First-principles data

## MoP (P-6m2), freestanding [0001]-oriented nanowire, 1.18 nm in diameter,, 24 atoms per repeat, as Mo12P12, in a competing spin state with moments of up to 0.29 μB that sum to 0.81 μB
r2SCAN meta-GGA results
relative energy per 24-atom cell (above its nonmagnetic state): 0.009 eV